Computed values

silver fluorosulfate (C2/m)
functional: r2SCAN+rVV10 shifted to the HSE06 gap
refractive index at 589 nm (nearly perpendicular to the ab plane): 1.61
refractive index at 589 nm (at 3° from a): 1.67
refractive index at 589 nm (along b): 1.67

C6H8MnN8O4 (Pnnm)
functional: r2SCAN+rVV10 shifted to the HSE06 gap
refractive index at 589 nm (along a): 1.74
refractive index at 589 nm (along b): 1.66
refractive index at 589 nm (along c): 1.49

Li4FeGeO6 (C2)
functional: r2SCAN+U shifted to the HSE06 gap
refractive index at 589 nm (at 43° from c): 1.74
refractive index at 589 nm (along b): 2.02
refractive index at 589 nm (at 25° from a): 2.42

Cr<sub>2</sub>GaKO<sub>8</sub> (C2/m)
functional: r2SCAN shifted to the HSE06 gap
refractive index at 589 nm (nearly perpendicular to the bc plane): 2.04
refractive index at 589 nm (along b): 2.09
refractive index at 589 nm (at 9° from c): 2.09

Tl3Pm2YSe6 (C2/m)
functional: r2SCAN+rVV10 shifted to the HSE06 gap
refractive index at 589 nm (along b): 2.97
refractive index at 589 nm (along a): 2.97
refractive index at 589 nm (perpendicular to the ab plane): 3.05

CdGdFrTe<sub>3</sub> (Cmcm)
functional: r2SCAN+rVV10 shifted to the HSE06 gap
refractive index at 589 nm (along a): 2.89
refractive index at 589 nm (along b): 2.65
refractive index at 589 nm (along c): 2.89

CuGaAl4Se8 (P-42m)
functional: r2SCAN shifted to the HSE06 gap
refractive index at 589 nm (across c): 2.56
refractive index at 589 nm (along c): 2.65

NbBr<sub>3</sub>Cl (C2/m)
functional: r2SCAN+rVV10 shifted to the HSE06 gap
refractive index at 589 nm (nearly perpendicular to the bc plane): 2.24
refractive index at 589 nm (along b): 2.83
refractive index at 589 nm (at 5° from c): 3.01

Mg2CoWO6 (R3)
functional: r2SCAN+U shifted to the HSE06 gap
refractive index at 589 nm (across c): 2.20
refractive index at 589 nm (along c): 2.17

CsNiCuH6 (P312)
functional: r2SCAN shifted to the HSE06 gap
refractive index at 589 nm (across c): 4.14
refractive index at 589 nm (along c): 2.03

CePbKCl<sub>6</sub> (P-31c)
functional: r2SCAN+U shifted to the HSE06 gap
refractive index at 589 nm (across c): 1.66
refractive index at 589 nm (along c): 1.62

TaPuBa<sub>2</sub>O<sub>6</sub> (C2/m)
functional: r2SCAN shifted to the HSE06 gap
refractive index at 589 nm (at 37° from b): 2.18
refractive index at 589 nm (at 51° from a): 2.27
refractive index at 589 nm (at 38° from c): 2.30

HfCrNaO<sub>4</sub> (Imma)
functional: r2SCAN+U shifted to the HSE06 gap
refractive index at 589 nm (along a): 1.95
refractive index at 589 nm (along b): 1.95
refractive index at 589 nm (along c): 1.94

Ba<sub>2</sub>O<sub>2</sub>H<sub>2</sub>IBr (P3m1)
functional: r2SCAN shifted to the HSE06 gap+SOC
refractive index at 589 nm (across c): 1.79
refractive index at 589 nm (along c): 1.82

CrTlTeO<sub>6</sub> (P-31c)
functional: r2SCAN shifted to the HSE06 gap
refractive index at 589 nm (across c): 2.39
refractive index at 589 nm (along c): 2.26

Bi<sub>2</sub>Ag<sub>3</sub>K<sub>2</sub>Fr (R-3m)
functional: r2SCAN shifted to the HSE06 gap+SOC
refractive index at 589 nm (across c): 4.05
refractive index at 589 nm (along c): 4.42